Calculated properties

With PBEsol, we obtain for the band of the umbrella of CH3 bonded to N (one mode per cell) at the reacting site after the step SiMe3(NMe2) → SiMe3* + NMe2* on uncovered (111) face of gold (1.2 nm² cell) (remark: such values missed their lab check in r2SCAN+rVV10; the real surface's full reconstruction is left out; the product may have lower forms) a harmonic wavenumber of 1342 cm-1. With HSE06 on r²SCAN geometries, we obtain for an O atom (bonded to 1 In and 3 Ga; 3.89 Å from the defect) at interstitial H (charge +1; as a hydroxyl; nearest metals Ga at 2.3 Å, Ga at 2.4 Å, In at 2.8 Å, Ga at 3.0 Å and Ga at 3.0 Å) in amorphous In-Ga oxide (In:Ga = 1:2) (remark: such values missed their lab check; a learned potential made the glass) a quadrupole coupling C_Q of ¹⁷O of -2.45 MHz.